Simulation summary

LDA run on ScPt2Sn (Cmcm), on the lattice of ScPt2Ge finished: calculated E_gap = 0.00 eV
PBEsol run on B₅PAs₃Sb (R3m), +1% biaxial strain in the (10-10) plane (remark: doubtful: the gap is so narrow that the bands may be inverted) finished: conduction-band effective mass = 0.32 m_0
PBEsol+DMFT run on Ru₃MnW₂ (P4/mmm) (remark: not the ground state) finished: largest long-lived d-shell local moment in the paramagnetic state = 1.312 μB, maximum short-time (τ = 0) d-shell moment = 2.431 μB, quasiparticle mass enhancement = 1.685
LDA run on YRbO₂ (R3̄m) (remark: doubtful) finished: harmonic mean of the directional hole effective masses = 0.983 m_0
HISS run on CoCrF₆ (R3̄) finished: magnetic moment = 0.12 μB/atom
SCAN+rVV10 run on SrPt4O8 (R-3m) (remark: doubtful: the cells may be in different spin or electronic states, so their differences needn't come from the stated change) finished: density of electronic states g(E) within roughly 0.4 eV on either side of the Fermi level = 0.683 states/eV per atom
PBEsol run on Mg₄SSe₂Te (C222), C222 order finished: ΔE_f = -1.15 eV atom⁻¹
rVV10 run on C₁₂H₃₂N₂Se₉ (C2) finished: lowest optical phonon frequency at Γ (imaginary shown as negative) = 23.99 cm^-1